Simulation summary

| compound | symmetry | theory | result |
|---|---|---|---|
| LaMg2Ni9 | R-3m | r²SCAN | elastic constant (C11) 221 GPa; elastic constant (C12) 103 GPa; elastic constant (C13) 86.7 GPa; elastic constant (C33) 264 GPa; elastic constant (C44) 64.4 GPa; elastic constant (C14) 10.0 GPa |
| Cs3Gd(PO4)2 | P2_1 | r²SCAN | elastic constant (C11) 64.2 GPa; elastic constant (C12) 31.7 GPa; elastic constant (C13) 27.6 GPa; elastic constant (C22) 62.1 GPa; elastic constant (C23) 27.6 GPa; elastic constant (C33) 58.6 GPa |